{"formula": "Ba1 O3 Sr2", "sg": "No. 164", "xc": "diffusion Monte Carlo on cohesion (with LDA's fixed nodes)", "DMC cohesive energy [eV per atom]": 5.14}
{"formula": "MgBe6C2N2", "sg": "R-3m", "xc": "diffusion Monte Carlo on cohesion (with LDA's fixed nodes)", "DMC cohesive energy [eV per atom]": 4.93}
{"formula": "Sc3Zr3Si2P4S24Cl", "sg": "P1", "xc": "diffusion Monte Carlo on cohesion (with LDA's fixed nodes)", "DMC cohesive energy [eV per atom]": 4.43}
{"formula": "N2 Na1 Sb1", "sg": "No. 122", "xc": "diffusion Monte Carlo on cohesion (with LDA's fixed nodes)", "DMC cohesive energy [eV per atom]": 3.36}
{"formula": "Be1 Mg1 Te2", "sg": "No. 122", "xc": "diffusion Monte Carlo on cohesion (with LDA's fixed nodes)", "DMC cohesive energy [eV per atom]": 3.23}
{"formula": "aluminum orthoborate (AlBO3)", "sg": "No. 14", "xc": "diffusion Monte Carlo on cohesion (with LDA's fixed nodes)", "DMC cohesive energy [eV per atom]": 6.62}
{"formula": "ordered Rb0.5Li0.5C", "sg": "No. 129", "xc": "diffusion Monte Carlo on cohesion (with LDA's fixed nodes)", "DMC cohesive energy [eV per atom]": 4.38}
{"formula": "Be6 C4 Si1", "sg": "No. 115", "xc": "diffusion Monte Carlo on cohesion (with LDA's fixed nodes)", "DMC cohesive energy [eV per atom]": 5.20}
{"formula": "Al3SiBC4", "sg": "R3m", "xc": "diffusion Monte Carlo on cohesion (with LDA's fixed nodes)", "DMC cohesive energy [eV per atom]": 5.94}
{"formula": "CaAs2O6", "sg": "P-31m", "xc": "diffusion Monte Carlo on cohesion (with LDA's fixed nodes)", "DMC cohesive energy [eV per atom]": 4.74}
{"formula": "Sc2Te3", "sg": "R-3c", "xc": "diffusion Monte Carlo on cohesion (with LDA's fixed nodes)", "DMC cohesive energy [eV per atom]": 4.31, "experimental value": "Sc2Te3 (phase not stated): cohesive energy = 4.38 eV per atom (heats of formation)"}
{"formula": "alarsite (aluminum arsenate)", "xc": "diffusion Monte Carlo on cohesion (with LDA's fixed nodes)", "DMC cohesive energy [eV per atom]": 5.25}
{"formula": "strontium iodide (SrI2)", "sg": "No. 61", "xc": "diffusion Monte Carlo on cohesion (with LDA's fixed nodes)", "DMC cohesive energy [eV per atom]": 3.46, "experimental value": "cohesive energy = 3.23 eV per atom (heats of formation)"}
{"formula": "magnesium metaborate (MgB2O4)", "sg": "No. 15", "xc": "diffusion Monte Carlo on cohesion (with LDA's fixed nodes)", "DMC cohesive energy [eV per atom]": 6.34}
{"formula": "lithium borocarbide (LiBC)", "sg": "No. 194", "xc": "diffusion Monte Carlo on cohesion (with LDA's fixed nodes)", "DMC cohesive energy [eV per atom]": 5.53}
{"formula": "scandium(III) sulfide (Sc2S3)", "sg": "No. 70", "xc": "diffusion Monte Carlo on cohesion (with LDA's fixed nodes)", "DMC cohesive energy [eV per atom]": 5.46, "experimental value": "cohesive energy = 5.71 eV per atom (heats of formation)"}
{"formula": "beryllium silicate (Be2SiO4)", "sg": "No. 122", "xc": "diffusion Monte Carlo on cohesion (with LDA's fixed nodes)", "DMC cohesive energy [eV per atom]": 6.20}
{"formula": "F1 N1 Si1", "sg": "No. 29", "xc": "diffusion Monte Carlo on cohesion (with LDA's fixed nodes)", "DMC cohesive energy [eV per atom]": 5.68}
{"formula": "Be4 N4 Si1", "sg": "No. 51", "xc": "diffusion Monte Carlo on cohesion (with LDA's fixed nodes)", "DMC cohesive energy [eV per atom]": 5.42}
{"formula": "Al1 C3 N1 Si3", "sg": "No. 156", "xc": "diffusion Monte Carlo on cohesion (with LDA's fixed nodes)", "DMC cohesive energy [eV per atom]": 6.33}
{"formula": "As2O3F4", "sg": "C2/c", "xc": "diffusion Monte Carlo on cohesion (with LDA's fixed nodes)", "DMC cohesive energy [eV per atom]": 3.71}
{"formula": "Be12 C5 Mg1 N2", "sg": "No. 166", "xc": "diffusion Monte Carlo on cohesion (with LDA's fixed nodes)", "DMC cohesive energy [eV per atom]": 5.00}
{"formula": "Bi2SnO6", "sg": "P312", "xc": "diffusion Monte Carlo on cohesion (with LDA's fixed nodes)", "DMC cohesive energy [eV per atom]": 4.07}
{"formula": "C5HB2N2", "sg": "No. 166", "xc": "diffusion Monte Carlo on cohesion (with LDA's fixed nodes)", "DMC cohesive energy [eV per atom]": 6.83}